When the reaction O-AlEt2* + H2O2 → O-AlEt(OEt)* + H2O (oxidant's insertion; following O-H* + AlEt3 → O-AlEt2* + C2H6; the grafted Al is bonded to one O and one OH of the surface) on hydroxylated α-Al<sub>2</sub>O<sub>3</sub>(0001) surface (15.3 bridging OH nm⁻²) (slab model with a 1.37 nm² lateral cell) is calculated with transition-state theory on RPBE//r2SCAN+rVV10 (remark: not checked against measurements), the log10 of the reaction rate per free site in s⁻¹ from the gas at 1 Torr and 100 °C is -3.9, the log10 of the reaction rate per free site in s⁻¹ from the gas at 1 Torr and 200 °C is -2.8, the log10 of the reaction rate per free site in s⁻¹ from the gas at 1 Torr and 300 °C is -2.1, the log10 of the reaction rate per free site in s⁻¹ from the gas at 1 Torr and 400 °C is -1.6, the log10 k (s⁻¹) for barrier crossing from the adsorbed state, 100 °C is 4.1 and the log10 k (s⁻¹) for barrier crossing from the adsorbed state, 200 °C is 5.8.

We ran transition-state theory on r2SCAN+rVV10 on the reaction B-O-H* + InMe3 → B-O-InMe2* + CH4 (next cycle's ligand exchange; following O-H* + BCl3 → O-BCl2* + HCl and then O-BCl2* + H2O → O-BCl(OH)* + HCl and then O-BCl(OH)* + H2O → O-B(OH)2* + HCl; the grafted B is bonded to one O of the surface) on α-cristobalite SiO<sub>2</sub>(101) slab with 4.9 single Si–OH groups per square nanometer of surface (simulation box cross-sectional area: 1.63 nm2) (remark: this method missed its lab check on barriers) and found that its log10 of the reaction rate per free site (s⁻¹) from the gas phase at 1 Torr and 100 °C is 2.9, its log10 of the reaction rate per free site (s⁻¹) from the gas phase at 1 Torr and 200 °C is 2.2, its log10 of the reaction rate per free site (s⁻¹) from the gas phase at 1 Torr and 300 °C is 1.7, its log10 of the reaction rate per free site (s⁻¹) from the gas phase at 1 Torr and 400 °C is 1.4, its log10 k for the surface reaction of the adsorbed reactant (k in s⁻¹, 100 °C) is 5.2 and its log10 k for the surface reaction of the adsorbed reactant (k in s⁻¹, 200 °C) is 6.8.

We ran transition-state theory on r2SCAN+rVV10 on the etch step (*Si)2(*SiCl)SiCl + CF3(g) → (*Si)2SiCl(CF3) + *SiCl• (CF3• breaking the Si-Si dimer bond) on chlorine-passivated Si(100)-2×1 surface with one chlorine atom on each dimer atom (simulation box with 1.18 nm² in-plane area) (remark: this method missed its lab check on barriers; a lower path may exist; semilocal DFT tends to lower or remove radicals' barriers) and found that its log10 of the reaction rate per free site in s⁻¹ from the gas phase at 1 Torr and 25 °C is -9.3, its log10 of the reaction rate per free site in s⁻¹ from the gas phase at 1 Torr and 250 °C is -4.7, its log10 of the reaction rate per free site in s⁻¹ from the gas phase at 1 Torr and 600 °C is -2.0, its log₁₀ of the surface reaction rate constant k (s⁻¹) from the adsorbed state at 25 °C is -1.7 and its log₁₀ of the surface reaction rate constant k (s⁻¹) from the adsorbed state at 250 °C is 3.7.

When the etch step SF6(g) → 4 F (each on 1 Si) + SF2 (on 1 C) (SF6 breaking its S-F bond) on bare 4H-SiC(11-20) (periodic surface cell, 1.07 nm² in area) is calculated with transition-state theory on RPBE//r2SCAN+rVV10 (remark: not checked against measurements; a spin crossing wasn't calculated), the log10 of the reaction rate per free site (s⁻¹) from the gas at 1 Torr and 25 °C is -5.0, the log10 of the reaction rate per free site (s⁻¹) from the gas at 1 Torr and 250 °C is -1.6 and the log10 of the reaction rate per free site (s⁻¹) from the gas at 1 Torr and 600 °C is 0.5.